Calculated properties

With HSE06@PBE, we obtain for the (11-20) surface of Sn2GeSeTe2 [P3m1] (6.4 Å film) a calculated band gap Eg of 0.88 eV. With LAK, we obtain for a neutral Ru vacancy in RuPtGeSi [P21] (32-atom cell, from the pure elements) (remark: doubtful: it includes the strain energy of another functional's geometry) a formation enthalpy of 1.11 eV. Calculations on Hf3WC4 [P4/mmm] with DFT-PBEsol yield a calculated band gap Eg of 0.00 eV. Calculations on the (010) surface of NaLaGa8 [C2/m] (thickness t = 4.4 Å) with DFT-PBE yield a mean nearest-neighbour distance of 2.752 Å, a separation of the film's two opposite outermost atomic planes of 2.662 Å and a minimum nearest-neighbour distance of 2.598 Å.